Relaxed structures from a DFT study of Se on Ge's site at the 90° Shockley partial in Ge (Fd-3m)

They can include metastable forms and reference structures, such as a clean host or a free molecule. Learned potentials proposed many of the starting structures, and made any amorphous part.

The defect in the dipole's cell (Ge575Se, charge +2), relaxed in r2SCAN:
576
Lattice="19.6782 -19.7375 0.0104 21.9969 19.7375 -0.0297 0 0 16.0607" pbc="T T T"
Ge 20.509 -16.856 0.015
Ge 22.79 -16.018 0.013
Ge 15.743 -13.562 0.012
Ge 22.697 -13.56 0.009
Ge 18.061 -12.736 0.013
Ge 24.976 -12.694 0.006
Ge 11.015 -10.277 0.016
Ge 18.022 -10.269 0.009
Ge 24.947 -10.252 0.003
Ge 20.345 -9.454 0.007
Ge 20.368 -6.992 0.007
Ge 27.268 -6.996 -0.005
Ge 15.732 -6.159 0.002
Ge 22.693 -6.175 0.003
Ge 29.576 -6.2 0.017
Ge 8.613 -6.14 0.009
Ge 29.621 -3.754 0.031
Ge 15.827 -3.688 0.002
Ge 22.783 -3.715 0.004
Ge 3.831 -2.876 0.021
Ge 18.199 -2.882 0.001
Ge 25.12 -2.912 -0.005
Ge 18.507 -0.429 0.009
Ge 1.131 0.415 0.031
Ge 20.84 0.414 -0.011
Ge 35.548 2.814 0.004
Ge 7.673 2.918 -0.005
Ge 21.125 2.866 0.001
Ge 14.353 3.021 0.016
Ge 23.464 3.715 0.001
Ge 37.848 3.71 -0.004
Ge 16.655 3.767 0.003
Ge 16.716 6.203 0.005
Ge 23.592 6.173 -0.001
Ge 30.663 6.158 0.016
Ge 19.02 7.009 -0.002
Ge 25.929 6.991 0.003
Ge 33.038 6.952 -0.01
Ge 12.158 9.459 -0.014
Ge 19.044 9.457 0.001
Ge 25.981 9.46 -0.002
Ge 14.457 10.255 0.022
Ge 21.347 10.284 -0.007
Ge 28.316 10.268 0.01
Ge 21.315 12.741 -0.009
Ge 28.29 12.747 -0.004
Ge 16.722 13.505 -0.016
Ge 23.62 13.565 -0.011
Ge 23.526 16.025 -0.013
Ge 18.901 16.832 -0.016
Ge 31.929 -2.989 0.15
Ge 3.497 -0.413 0.082
Ge 7.949 0.45 0.071
Ge 30.856 3.682 0.052
Ge 14.435 12.687 0.056
Ge 13.921 0.643 0.274
Ge 32.503 -0.651 0.678
Ge 11.602 0.65 1.304
Ge 34.809 -0.633 1.726
Ge 11.041 3.003 1.841
Ge 12.199 -6.08 1.944
Ge 12.231 -3.575 1.875
Ge 8.716 7.067 1.937
Ge 17.057 -16.855 2.025
Ge 19.35 -16.013 2.025
Ge 19.239 -13.557 2.018
Ge 26.125 -13.527 1.999
Ge 14.522 -12.787 2.02
Ge 21.542 -12.732 2.015
Ge 14.507 -10.291 2.012
Ge 21.503 -10.275 2.012
Ge 28.377 -10.249 1.982
Ge 16.846 -9.461 2.02
Ge 30.69 -9.495 2.002
Ge 9.844 -9.429 2.028
Ge 23.807 -9.442 2.012
Ge 30.684 -7.076 2.01
Ge 16.873 -6.982 2.022
Ge 23.831 -6.991 2.011
Ge 9.845 -6.92 2.013
Ge 19.218 -6.173 2.018
Ge 26.142 -6.177 2.003
Ge 5.035 -3.686 2.034
Ge 19.316 -3.706 2.021
Ge 26.229 -3.722 2.008
Ge 35.229 -3.023 2.01
Ge 21.665 -2.885 2.012
Ge 28.541 -2.917 2.033
Ge 7.356 -2.825 2.043
Ge 14.675 -2.816 1.988
Ge 21.939 -0.43 1.992
Ge 28.816 -0.443 1.979
Ge 17.484 0.424 2.04
Ge 24.311 0.386 1.952
Ge 39.374 0.419 1.987
Ge 24.596 2.839 1.989
Ge 4.266 2.886 2.015
Ge 17.708 2.881 2.016
Ge 34.214 3.549 1.998
Ge 20.028 3.708 2.014
Ge 6.511 3.769 1.98
Ge 13.27 3.9 1.997
Ge 34.177 6.066 2
Ge 20.137 6.165 2.007
Ge 27.135 6.168 1.985
Ge 13.296 6.305 2.01
Ge 15.605 7.036 2.014
Ge 22.454 7.001 2.008
Ge 29.509 9.444 2.017
Ge 15.61 9.463 2.025
Ge 22.495 9.462 2.005
Ge 17.902 10.281 2.008
Ge 24.816 10.284 2.005
Ge 17.866 12.724 2.007
Ge 24.795 12.751 2.001
Ge 20.153 13.555 2
Ge 27.116 13.583 2.004
Ge 20.056 16.005 1.992
Ge 22.334 16.846 1.993
Ge 22.022 19.308 2.002
Ge 32.972 -6.283 2.101
Ge 15.171 -0.384 2.085
Ge 4.671 0.435 2.088
Ge 26.96 3.69 2.096
Ge 29.503 6.939 2.055
Ge 32.963 -3.859 2.16
Ge 7.085 -0.354 2.197
Ge 31.75 2.748 2.155
Ge 31.121 0.34 2.409
Ge 11.737 -0.355 3.607
Ge 35.77 0.352 3.83
Ge 11.129 -2.764 3.91
Ge 38.184 -0.44 3.936
Ge 27.649 0.369 3.948
Ge 9.887 3.855 3.862
Ge 9.872 6.278 3.921
Ge 20.518 -16.852 4.032
Ge 22.796 -16.01 4.032
Ge 15.736 -13.581 4.024
Ge 22.693 -13.559 4.023
Ge 18.056 -12.749 4.024
Ge 24.98 -12.729 4.016
Ge 11.011 -10.295 4.03
Ge 18.024 -10.282 4.022
Ge 24.939 -10.285 4.015
Ge 20.346 -9.462 4.019
Ge 27.231 -9.468 3.997
Ge 13.34 -9.425 4.01
Ge 20.374 -7 4.019
Ge 27.233 -7.041 4.01
Ge 13.351 -6.92 3.986
Ge 29.541 -6.305 4.009
Ge 22.694 -6.172 4.017
Ge 8.683 -6.052 4.032
Ge 15.713 -6.13 4.027
Ge 29.57 -3.897 4.027
Ge 36.34 -3.774 4.045
Ge 22.793 -3.715 4.014
Ge 15.783 -3.648 4.035
Ge 8.67 -3.531 4.024
Ge 3.801 -2.887 4.032
Ge 18.177 -2.866 4.03
Ge 25.116 -2.895 4.011
Ge 3.478 -0.423 4.036
Ge 25.336 -0.438 3.993
Ge 1.152 0.424 4.011
Ge 20.86 0.413 4.038
Ge 35.503 2.822 3.989
Ge 14.289 2.91 3.982
Ge 21.15 2.867 4.014
Ge 7.621 3.017 4.014
Ge 16.6 3.713 4.019
Ge 23.499 3.706 4.019
Ge 37.824 3.689 3.99
Ge 16.694 6.167 4.02
Ge 23.613 6.171 4.006
Ge 33.01 6.933 4.016
Ge 19.003 6.986 4.014
Ge 25.958 6.979 4.013
Ge 12.158 7.073 4.014
Ge 19.034 9.437 4.011
Ge 12.152 9.491 4.022
Ge 26.004 9.464 4.002
Ge 14.465 10.245 4.04
Ge 21.336 10.272 4.013
Ge 28.341 10.302 4.018
Ge 21.306 12.729 4.009
Ge 28.339 12.798 4.006
Ge 16.72 13.522 4.025
Ge 23.608 13.553 4.006
Ge 23.505 16.01 4
Ge 18.906 16.846 3.999
Ge 18.488 -0.413 4.087
Ge 14.03 0.448 4.064
Ge 28.192 2.789 4.053
Ge 30.655 6.091 4.092
Ge 14.45 12.667 4.075
Ge 31.802 -3.007 4.178
Ge 30.626 3.59 4.164
Ge 8.049 0.629 4.3
Ge 31.238 -0.656 4.722
Ge 10.358 0.641 5.342
Ge 28.918 -0.651 5.751
Ge 34.899 -0.456 5.95
Ge 39.355 0.409 5.943
Ge 10.92 2.983 5.87
Ge 17.024 -16.866 6.034
Ge 19.327 -16.028 6.036
Ge 19.228 -13.568 6.035
Ge 26.123 -13.511 6.039
Ge 14.56 -12.738 6.029
Ge 21.532 -12.743 6.033
Ge 14.53 -10.26 6.015
Ge 21.493 -10.286 6.03
Ge 28.384 -10.259 6
Ge 23.796 -9.461 6.022
Ge 30.682 -9.459 6.035
Ge 9.84 -9.439 6.039
Ge 16.863 -9.446 6.026
Ge 16.89 -6.977 6.023
Ge 23.814 -7.013 6.025
Ge 30.678 -7.038 6.043
Ge 9.845 -6.934 6.035
Ge 19.232 -6.169 6.025
Ge 26.12 -6.21 6.017
Ge 12.193 -6.089 6.01
Ge 26.179 -3.774 6.022
Ge 5.017 -3.709 6.028
Ge 19.336 -3.708 6.024
Ge 12.219 -3.586 5.985
Ge 28.481 -3.027 6.009
Ge 21.683 -2.878 6.023
Ge 35.173 -2.924 6.028
Ge 7.319 -2.822 6.02
Ge 21.975 -0.426 6.035
Ge 24.308 0.419 6.019
Ge 4.273 2.899 6.029
Ge 17.699 2.873 6.028
Ge 24.629 2.87 6.025
Ge 13.23 3.745 5.998
Ge 20.031 3.7 6.022
Ge 26.998 3.692 6.022
Ge 34.324 3.67 6.028
Ge 6.522 3.793 6.043
Ge 34.239 6.145 6.018
Ge 13.264 6.191 6.007
Ge 20.138 6.16 6.02
Ge 27.115 6.159 6.026
Ge 8.732 7.046 5.956
Ge 15.571 6.991 6.028
Ge 22.462 6.986 6.019
Ge 15.592 9.431 6.045
Ge 22.497 9.448 6.016
Ge 29.501 9.459 6.032
Ge 17.894 10.248 6.02
Ge 24.82 10.263 6.015
Ge 17.87 12.689 6.017
Ge 24.792 12.732 6.009
Ge 20.149 13.555 6.015
Ge 27.108 13.563 6.012
Ge 20.061 16.012 6.011
Ge 22.342 16.849 6.009
Ge 22.043 19.316 5.982
Ge 32.977 -6.267 6.086
Ge 32.955 -3.845 6.139
Ge 14.63 -2.814 6.068
Ge 6.804 -0.384 6.129
Ge 4.502 0.432 6.067
Ge 17.312 0.429 6.097
Ge 32.003 2.798 6.15
Ge 29.466 6.971 6.059
Ge 14.887 -0.346 6.203
Ge 32.622 0.386 6.429
Ge 10.227 -0.389 7.62
Ge 27.94 0.342 7.846
Ge 10.851 -2.801 7.916
Ge 36.045 0.38 7.922
Ge 9.889 3.843 7.911
Ge 20.508 -16.857 8.045
Ge 22.79 -16.018 8.044
Ge 15.741 -13.563 8.042
Ge 22.697 -13.56 8.04
Ge 18.059 -12.735 8.044
Ge 24.976 -12.694 8.037
Ge 11.012 -10.292 8.047
Ge 18.023 -10.268 8.04
Ge 24.947 -10.253 8.033
Ge 13.349 -9.451 8.024
Ge 20.345 -9.451 8.037
Ge 27.249 -9.436 8.008
Ge 13.378 -6.963 8.001
Ge 20.373 -6.989 8.038
Ge 27.268 -6.996 8.024
Ge 15.732 -6.159 8.032
Ge 22.697 -6.167 8.034
Ge 29.574 -6.195 8.046
Ge 8.613 -6.142 8.04
Ge 36.326 -3.798 8.01
Ge 8.528 -3.665 8.029
Ge 15.83 -3.689 8.033
Ge 22.799 -3.706 8.034
Ge 18.202 -2.88 8.032
Ge 25.131 -2.882 8.025
Ge 18.514 -0.428 8.039
Ge 25.515 -0.439 7.957
Ge 38.347 -0.438 7.984
Ge 20.847 0.417 8.019
Ge 28.216 2.807 7.986
Ge 35.534 2.817 8.033
Ge 7.673 2.918 8.025
Ge 21.146 2.868 8.032
Ge 14.355 3.02 8.046
Ge 23.493 3.704 8.031
Ge 37.834 3.709 8.026
Ge 16.658 3.767 8.034
Ge 30.658 6.092 8.044
Ge 16.718 6.203 8.036
Ge 23.607 6.164 8.03
Ge 9.864 6.264 7.965
Ge 33.005 6.941 8.02
Ge 12.161 7.041 8.008
Ge 19.024 7.008 8.029
Ge 25.947 6.975 8.034
Ge 25.984 9.445 8.029
Ge 12.156 9.463 8.017
Ge 19.046 9.455 8.031
Ge 21.35 10.282 8.024
Ge 28.316 10.264 8.041
Ge 21.317 12.739 8.021
Ge 28.291 12.742 8.026
Ge 16.72 13.506 8.014
Ge 23.622 13.56 8.02
Ge 23.527 16.022 8.017
Ge 18.897 16.833 8.014
Ge 29.612 -3.75 8.055
Ge 3.831 -2.877 8.051
Ge 3.497 -0.414 8.112
Ge 1.132 0.415 8.061
Ge 7.949 0.45 8.102
Ge 30.625 3.59 8.071
Ge 14.456 10.256 8.052
Ge 14.433 12.688 8.085
Ge 31.922 -2.988 8.18
Ge 13.921 0.643 8.305
Ge 32.489 -0.649 8.705
Ge 11.602 0.65 9.334
Ge 34.798 -0.634 9.749
Ge 12.231 -3.576 9.905
Ge 11.041 3.003 9.871
Ge 17.055 -16.856 10.049
Ge 19.239 -13.557 10.047
Ge 26.125 -13.526 10.029
Ge 14.512 -12.792 10.047
Ge 21.541 -12.732 10.045
Ge 14.505 -10.295 10.04
Ge 21.503 -10.275 10.041
Ge 28.376 -10.249 10.012
Ge 16.844 -9.462 10.049
Ge 30.688 -9.491 10.034
Ge 23.807 -9.442 10.042
Ge 30.681 -7.071 10.041
Ge 23.832 -6.991 10.04
Ge 9.845 -6.923 10.042
Ge 19.219 -6.172 10.047
Ge 26.142 -6.174 10.032
Ge 12.199 -6.08 9.973
Ge 26.233 -3.721 10.033
Ge 35.225 -3.022 10.038
Ge 21.67 -2.879 10.038
Ge 14.675 -2.816 10.017
Ge 28.812 -0.456 9.977
Ge 21.956 -0.425 10.018
Ge 24.328 0.402 9.961
Ge 39.374 0.418 10.013
Ge 4.266 2.886 10.044
Ge 17.713 2.881 10.046
Ge 24.653 2.853 10.022
Ge 34.183 3.535 10.028
Ge 27.044 3.65 10.02
Ge 20.035 3.707 10.04
Ge 6.511 3.769 10.01
Ge 13.27 3.901 10.026
Ge 27.133 6.128 10.026
Ge 34.168 6.055 10.02
Ge 20.142 6.163 10.038
Ge 13.296 6.306 10.04
Ge 15.606 7.036 10.043
Ge 22.461 6.997 10.034
Ge 8.716 7.067 9.967
Ge 29.511 9.432 10.044
Ge 22.498 9.458 10.036
Ge 17.902 10.281 10.038
Ge 24.821 10.274 10.036
Ge 17.866 12.724 10.036
Ge 24.798 12.744 10.033
Ge 20.153 13.554 10.029
Ge 27.116 13.581 10.033
Ge 20.055 16.005 10.02
Ge 22.334 16.845 10.021
Ge 22.022 19.307 10.031
Ge 19.348 -16.013 10.054
Ge 9.842 -9.432 10.055
Ge 16.874 -6.983 10.052
Ge 32.971 -6.284 10.132
Ge 5.035 -3.687 10.065
Ge 19.321 -3.705 10.05
Ge 28.545 -2.915 10.069
Ge 7.356 -2.826 10.073
Ge 15.172 -0.385 10.114
Ge 4.671 0.435 10.118
Ge 17.484 0.424 10.067
Ge 31.723 2.758 10.139
Ge 29.493 6.927 10.063
Ge 15.61 9.463 10.054
Ge 32.96 -3.862 10.186
Ge 7.085 -0.355 10.227
Ge 31.105 0.353 10.433
Ge 11.737 -0.355 11.637
Ge 35.77 0.35 11.848
Ge 11.129 -2.764 11.94
Ge 27.648 0.37 11.945
Ge 9.887 3.855 11.891
Ge 15.735 -13.582 12.048
Ge 24.98 -12.729 12.047
Ge 24.939 -10.285 12.045
Ge 20.345 -9.462 12.049
Ge 27.232 -9.468 12.028
Ge 13.339 -9.425 12.038
Ge 20.373 -7.001 12.048
Ge 27.233 -7.041 12.038
Ge 13.351 -6.921 12.015
Ge 29.54 -6.301 12.047
Ge 22.694 -6.172 12.046
Ge 22.793 -3.716 12.041
Ge 25.116 -2.895 12.034
Ge 25.335 -0.44 12.004
Ge 38.184 -0.441 11.963
Ge 1.152 0.424 12.04
Ge 35.505 2.819 12
Ge 14.288 2.909 12.01
Ge 21.152 2.866 12.045
Ge 7.621 3.017 12.044
Ge 16.6 3.713 12.047
Ge 23.502 3.704 12.02
Ge 37.825 3.688 12.018
Ge 16.694 6.167 12.049
Ge 23.615 6.169 12.038
Ge 9.872 6.278 11.951
Ge 33.01 6.931 12.037
Ge 19.003 6.986 12.041
Ge 25.963 6.969 12.031
Ge 12.158 7.073 12.044
Ge 19.034 9.437 12.041
Ge 26.005 9.457 12.041
Ge 21.336 10.272 12.041
Ge 28.341 10.299 12.041
Ge 21.306 12.729 12.038
Ge 28.338 12.797 12.035
Ge 23.608 13.553 12.035
Ge 23.505 16.01 12.029
Ge 18.907 16.846 12.027
Ge 20.518 -16.852 12.06
Ge 22.796 -16.01 12.061
Ge 22.693 -13.559 12.053
Ge 18.055 -12.749 12.053
Ge 11.011 -10.296 12.056
Ge 18.023 -10.283 12.051
Ge 8.683 -6.053 12.06
Ge 15.713 -6.13 12.056
Ge 29.57 -3.892 12.058
Ge 36.34 -3.774 12.07
Ge 15.783 -3.649 12.064
Ge 8.67 -3.531 12.054
Ge 3.801 -2.887 12.061
Ge 18.177 -2.866 12.058
Ge 3.478 -0.423 12.067
Ge 18.488 -0.413 12.114
Ge 14.03 0.447 12.093
Ge 20.859 0.412 12.058
Ge 28.194 2.788 12.054
Ge 30.656 6.09 12.101
Ge 12.152 9.492 12.051
Ge 14.465 10.244 12.07
Ge 14.451 12.666 12.104
Ge 16.721 13.522 12.054
Ge 31.807 -3.012 12.21
Ge 30.625 3.588 12.173
Ge 8.049 0.629 12.33
Ge 31.268 -0.653 12.73
Ge 10.358 0.641 13.372
Ge 28.935 -0.649 13.728
Ge 10.92 2.983 13.9
Ge 14.53 -10.259 14.043
Ge 28.385 -10.259 14.03
Ge 26.121 -6.213 14.047
Ge 12.193 -6.088 14.039
Ge 26.176 -3.774 14.047
Ge 12.218 -3.585 14.015
Ge 21.676 -2.886 14.05
Ge 7.318 -2.821 14.05
Ge 34.911 -0.456 13.976
Ge 24.287 0.4 14.027
Ge 39.356 0.408 13.97
Ge 13.229 3.745 14.027
Ge 20.024 3.7 14.046
Ge 26.927 3.704 13.965
Ge 34.243 6.148 14.038
Ge 13.264 6.19 14.036
Ge 20.134 6.161 14.05
Ge 8.732 7.046 13.986
Ge 22.456 6.989 14.043
Ge 22.495 9.451 14.046
Ge 17.894 10.248 14.05
Ge 24.816 10.269 14.043
Ge 17.871 12.69 14.046
Ge 24.79 12.736 14.039
Ge 20.149 13.555 14.044
Ge 27.107 13.564 14.041
Ge 20.062 16.013 14.039
Ge 22.342 16.85 14.038
Ge 22.043 19.317 14.011
Ge 17.028 -16.866 14.06
Ge 19.33 -16.028 14.066
Ge 19.228 -13.568 14.064
Ge 26.123 -13.511 14.069
Ge 14.568 -12.737 14.057
Ge 21.533 -12.743 14.062
Ge 21.493 -10.286 14.06
Ge 23.797 -9.461 14.052
Ge 30.684 -9.462 14.066
Ge 9.842 -9.437 14.065
Ge 16.864 -9.447 14.055
Ge 16.887 -6.978 14.052
Ge 23.813 -7.013 14.055
Ge 30.681 -7.04 14.074
Ge 9.844 -6.932 14.064
Ge 32.98 -6.27 14.117
Ge 19.229 -6.172 14.054
Ge 5.017 -3.708 14.058
Ge 19.329 -3.711 14.053
Ge 28.48 -3.029 14.057
Ge 35.179 -2.925 14.057
Ge 14.629 -2.814 14.097
Ge 21.954 -0.434 14.061
Ge 4.501 0.432 14.098
Ge 17.311 0.429 14.124
Ge 32.034 2.785 14.132
Ge 4.272 2.899 14.058
Ge 17.694 2.873 14.057
Ge 24.573 2.851 14.061
Ge 34.361 3.674 14.055
Ge 6.522 3.793 14.073
Ge 27.12 6.179 14.074
Ge 15.571 6.991 14.058
Ge 29.477 6.979 14.068
Ge 15.592 9.431 14.075
Ge 29.499 9.468 14.059
Ge 32.962 -3.847 14.17
Ge 6.804 -0.383 14.159
Ge 14.886 -0.346 14.233
Ge 32.632 0.376 14.46
Ge 10.227 -0.388 15.65
Ge 10.851 -2.8 15.946
Ge 27.901 0.188 15.863
Ge 9.889 3.842 15.941
Ge 27.249 -9.436 16.038
Ge 13.377 -6.959 16.031
Ge 36.329 -3.798 16.041
Ge 25.446 -0.461 15.987
Ge 38.353 -0.438 16.015
Ge 36.051 0.375 15.954
Se 28.174 2.796 16.022
Ge 9.864 6.264 15.995
Ge 12.162 7.038 16.038
Ge 13.355 -9.448 16.055
Ge 8.528 -3.664 16.059
